Computed values

Formula, Symmetry, System, Method, Remark, Tr(Δρ0)/(3c) (c → 0) [μΩ cm per at.%]
tantalum disilicide (TaSi2), "P6_222, No. 180", Cl in an interstitial position, LAK + defect scattering theory, not checked against measurements; a host atom left its site as it relaxed; another form has nearly the same energy, 57.4